{"compound": "melt-quenched amorphous InGaZnO4 (quench rate 3 K/ps)", "system": "Ga atom (bonded to 4 O; 2.66 Å from the defect) at an O vacancy holding two H (charge 0; as two H on metals; the missing O was bonded to 1 In, 1 Ga and 1 Zn; nearest metals Zn at 2.1 Å, In at 2.1 Å, Zn at 2.7 Å, Ga at 3.0 Å and Ga at 3.1 Å)", "method": "r²SCAN", "remark": "not checked against measurements; a learned potential made the glass; with the core hole its sign may differ", "initial-state Ga 1s binding-energy shift (relative to its element's mean in the defect-free film) [eV]": -0.16, "initial-state Ga 1s binding-energy shift (relative to the same atom without the defect) [eV]": -0.13}
{"compound": "a-InGaO (In:Ga = 1:1)", "system": "Ga atom (bonded to 4 O; 3.48 Å from the defect) at an O vacancy (charge 0; the missing O was bonded to 3 In; nearest metals In at 1.7 Å, In at 1.9 Å, In at 2.6 Å, Ga at 3.4 Å and Ga at 3.5 Å)", "method": "r²SCAN", "remark": "not checked against measurements; a learned potential made the glass; with the core hole its sign may differ", "initial-state Ga 1s binding-energy shift (relative to its element's mean in the defect-free film) [eV]": -0.01, "initial-state Ga 1s binding-energy shift (relative to the same atom without the defect) [eV]": 0.17}
{"compound": "amorphous form of Ga2O3", "system": "Ga atom (bonded to 5 O; 2.91 Å from the defect) (the higher in shift of 2 such) at an O vacancy holding two H (charge 0; as two H on metals; the missing O was bonded to 3 Ga; nearest metals Ga at 1.6 Å, Ga at 1.8 Å, Ga at 2.7 Å, Ga at 2.8 Å and Ga at 3.4 Å)", "method": "r²SCAN", "remark": "not checked against measurements; a learned potential made the glass; with the core hole its sign may differ", "initial-state Ga 1s binding-energy shift (relative to its element's mean in the defect-free film) [eV]": -0.05, "initial-state Ga 1s binding-energy shift (relative to the same atom without the defect) [eV]": 0.07}
{"compound": "amorphous In-Ga-Zn oxide (In:Ga:Zn = 1:4:1)", "system": "Ga atom (bonded to 5 O; 3.62 Å from the defect) at interstitial H (charge -1; as H on metal; nearest metals Zn at 1.6 Å, Ga at 1.8 Å, Ga at 2.7 Å, Ga at 3.4 Å and Ga at 3.4 Å)", "method": "r²SCAN", "remark": "not checked against measurements; a learned potential made the glass; usually not the lowest form at this charge; without the cell's charged background, about 0.2 eV higher per unit of positive charge; with the core hole its sign may differ", "initial-state Ga 1s binding-energy shift (relative to its element's mean in the defect-free film) [eV]": -0.40, "initial-state Ga 1s binding-energy shift (relative to the same atom without the defect) [eV]": -0.03}
{"compound": "In-Ga-Zn oxide (amorphous, 1:3:6 metal atomic ratio)", "system": "Ga atom (bonded to 4 O; 2.98 Å from the defect) at interstitial H (charge -1; as a hydroxyl; nearest metals Zn at 2.5 Å, Zn at 2.6 Å, In at 2.7 Å, Ga at 3.0 Å and Zn at 3.0 Å)", "method": "r²SCAN", "remark": "not checked against measurements; a learned potential made the glass; it may ionize in a larger cell; metals trap two of the electrons, and in HSE06 such forms are almost never as stable as charge +1; includes a lasting rearrangement of the glass; without the cell's charged background, about 0.2 eV higher per unit of positive charge; with the core hole its sign may differ", "initial-state Ga 1s binding-energy shift (relative to its element's mean in the defect-free film) [eV]": -0.14, "initial-state Ga 1s binding-energy shift (relative to the same atom without the defect) [eV]": -0.05}
{"compound": "a-InGaO (In:Ga = 1:5)", "system": "Ga atom (bonded to 4 O; to 5 O without the defect; 2.18 Å from the defect) at an O vacancy holding one H (charge +1; as H on metal; the missing O was bonded to 3 Ga; nearest metals Ga at 1.8 Å, Ga at 1.8 Å, Ga at 2.2 Å, Ga at 3.5 Å and Ga at 3.9 Å)", "method": "r²SCAN", "remark": "not checked against measurements; a learned potential made the glass; without the cell's charged background, about 0.2 eV higher per unit of positive charge; with the core hole its sign may differ", "initial-state Ga 1s binding-energy shift (relative to its element's mean in the defect-free film) [eV]": 0.36, "initial-state Ga 1s binding-energy shift (relative to the same atom without the defect) [eV]": 0.55}
{"compound": "In-Ga-Zn oxide (amorphous, 2:1:1 metal atomic ratio)", "system": "Ga atom (neighbours O at 1.79, 1.85, 1.87 and 1.88 Å; nearest metal In at 2.99 Å), defect-free, quenched sample 7", "method": "r²SCAN", "remark": "not checked against measurements; a learned potential made the glass", "initial-state Ga 1s binding-energy shift (relative to its element's mean in the defect-free film) [eV]": -0.10}
{"compound": "a-InGaO (In:Ga = 1:2)", "system": "Ga atom (bonded to 4 O; 3.15 Å from the defect) at an O vacancy (charge 0; the missing O was bonded to 1 In and 3 Ga; nearest metals In at 1.8 Å, Ga at 1.9 Å, Ga at 2.3 Å, Ga at 2.3 Å and Ga at 3.2 Å)", "method": "r²SCAN", "remark": "not checked against measurements; a learned potential made the glass; with the core hole its sign may differ", "initial-state Ga 1s binding-energy shift (relative to its element's mean in the defect-free film) [eV]": 0.20, "initial-state Ga 1s binding-energy shift (relative to the same atom without the defect) [eV]": -0.24}
{"compound": "In-Ga-Zn oxide (amorphous, 2:2:1 metal atomic ratio)", "system": "Ga atom (bonded to 4 O; 3.85 Å from the defect) at interstitial H (charge -1; as H on metal; nearest metals In at 1.7 Å, Ga at 2.5 Å, Ga at 2.6 Å, Ga at 3.3 Å and Ga at 3.3 Å)", "method": "r²SCAN", "remark": "not checked against measurements; a learned potential made the glass; the structure isn't a minimum in HSE06; usually not the lowest form at this charge; without the cell's charged background, about 0.2 eV higher per unit of positive charge; with the core hole its sign may differ", "initial-state Ga 1s binding-energy shift (relative to its element's mean in the defect-free film) [eV]": 0.07, "initial-state Ga 1s binding-energy shift (relative to the same atom without the defect) [eV]": -0.01}
{"compound": "In-Ga-Zn oxide (amorphous, 1:3:2 metal atomic ratio)", "system": "Ga atom (bonded to 4 O; 2.98 Å from the defect) at an O vacancy holding two H (charge 0; as two H on metals; the missing O was bonded to 2 In and 1 Ga; nearest metals In at 1.8 Å, Ga at 1.8 Å, In at 2.3 Å, Ga at 3.1 Å and Ga at 3.2 Å)", "method": "r²SCAN", "remark": "not checked against measurements; a learned potential made the glass; with the core hole its sign may differ", "initial-state Ga 1s binding-energy shift (relative to its element's mean in the defect-free film) [eV]": -0.48, "initial-state Ga 1s binding-energy shift (relative to the same atom without the defect) [eV]": 0.04}
{"compound": "a-InGaO (In:Ga = 2:1)", "system": "Ga atom (bonded to 4 O; 3.48 Å from the defect) at interstitial H (charge -1; as H on metal; nearest metals In at 1.8 Å, In at 2.2 Å, Ga at 2.3 Å, In at 2.6 Å and Ga at 3.5 Å)", "method": "r²SCAN", "remark": "not checked against measurements; a learned potential made the glass; usually not the lowest form at this charge; without the cell's charged background, about 0.2 eV higher per unit of positive charge; with the core hole its sign may differ", "initial-state Ga 1s binding-energy shift (relative to its element's mean in the defect-free film) [eV]": 0.15, "initial-state Ga 1s binding-energy shift (relative to the same atom without the defect) [eV]": -0.13}
{"compound": "In-Ga-Zn oxide (amorphous, 1:1:2 metal atomic ratio)", "system": "Ga atom (bonded to 4 O and 1 H; to 4 O without the defect; 1.73 Å from the defect) at an O vacancy holding one H (charge -1; as H on metal; the missing O was bonded to 1 In, 1 Ga and 2 Zn; nearest metals Zn at 2.1 Å, In at 2.3 Å, Zn at 2.3 Å, Ga at 2.5 Å and Ga at 3.4 Å)", "method": "r²SCAN", "remark": "not checked against measurements; a learned potential made the glass; metals trap two of the electrons, and in HSE06 such forms are almost never as stable as charge +1; includes a lasting rearrangement of the glass; without the cell's charged background, about 0.2 eV higher per unit of positive charge; with the core hole its sign may differ", "initial-state Ga 1s binding-energy shift (relative to its element's mean in the defect-free film) [eV]": 0.43, "initial-state Ga 1s binding-energy shift (relative to the same atom without the defect) [eV]": 0.05}